DFT results

According to HSE06 ΔSCF on r2SCAN geometries, an In_Cd center in cubic CdTe (charge +1, atom: Cd with 4 Te at 2.83 to 2.89 Å, 4.7 Å from the defect) (remark: such values missed their lab check, which had only other elements) has a ΔBE(Cd 3d) vs. defect-free bulk of 0.30 eV.